ordered In<sub>0.5</sub>Ga<sub>0.5</sub>P<sub>0.5</sub>Sb<sub>0.5</sub> (Pmm2, #25) | CHGNet 0.3.0 (machine-learned potential) (remark: doubtful: it relaxed to a cell whose proportions differ from the given one's by over 8%; without LO-TO splitting) | highest zone-center phonon frequency: 236 cm-1